Computed values

## Föppl-structure Li2O2
r²SCAN results
D_calc: 2.38 g/cm³
formation energy with respect to competing phases: -38 meV per atom
experimental value: density = 2.31 g/cm³

## B2 FeCo (Pm-3m)
r2SCAN+rVV10 results
ratio of the second-largest to the largest principal plasma energy: 1
α_sol (flat surface): 38 %
daylight transmittance at a film thickness of 10 nm: 26 %
plasmonic FOM (−Re ε/Im ε) at 633 nm: 0.03
optical reflectance for 633 nm light: 53 %
polarization-dependent reflectance difference (633 nm): 0 points

## Y3ThBi4 (Cmmm)
r²SCAN results
ΔHf: -1.04 eV atom⁻¹

## Cd2OSe (I-42d)
QSGW results
theoretical band gap: 1.59 eV

## BaCu2O2 (I41/amd)
r²SCAN results
lattice thermal conductivity along the a axis at room temperature from the Boltzmann transport equation with r2SCAN: 3.17 W m-1 K-1
κ_lat,b (300 K, BTE, r2SCAN): 3.17 W m-1 K-1
κph ∥ c (300 K, BTE, r2SCAN): 2.30 W m-1 K-1
κ-weighted median phonon MFP (r2SCAN, BTE, 300 K): 11.2 nm
direction-averaged phonon thermal conductivity of the isotopically pure crystal at room temperature from the Boltzmann transport equation with r2SCAN: 2.90 W m-1 K-1
proportion of heat-carrying phonon scattering due to four-phonon interactions in an r2SCAN BTE calculation at room temperature: 15.3 %

## AgCuHgSnTe4 (I-4)
HSE06 results
theoretical band gap: 0.32 eV

## Pb6Te5(131) (C2/m)
r2SCAN+rVV10 results
work function φ: 3.85 eV

## Zr4N (Cmce)
r²SCAN results
hyperbolic bandwidth: 0.00 eV
metric chroma (C*): 2
L*: 78
a* (CIE 1976 L*a*b*): 1
yellowness (b*): 2
lowest of the three principal plasma energies: 2.32 eV

## Zr4Co2In5 (P2/m)
r²SCAN results
D_calc: 7.86 g/cm³
formation energy with respect to competing phases: -8 meV per atom
atomisation energy per atom: 4.42 eV atom⁻¹
Fermi-level density of states: 0.34 per eV per atom

## Na5CoO2Se (P4/mmm)
HSE06 results
birefringence Δn (λ = 193 nm, HSE06 bands): 0.346
real part of the complex refractive index at 193 nm from HSE06 bands: 2.04

## Cu7Ag (Fm-3m)
r²SCAN results
bulk modulus K: 152 GPa

## Sc2MoO6 (P321), temperature: 300
HSE06 results
highest principal lattice thermal conductivity at room temperature from the Peierls–Boltzmann equation with the HSE06 hybrid functional: 2.84 W m-1 K-1
κL,avg (300 K, isotopically pure, BTE, HSE06): 2.83 W m-1 K-1
proportion of heat-carrying phonon scattering due to 4-phonon interactions at room temperature (Peierls-Boltzmann equation, HSE06 hybrid functional): 9.0 %
MFP below which phonons contribute 50% of κ_lat at room temperature (HSE06, BTE): 31.5 nm
lattice thermal conductivity κa at room temperature (Boltzmann transport, HSE06 hybrid functional): 2.84 W m-1 K-1
κph,b (300 K, HSE06 BTE): 2.84 W m-1 K-1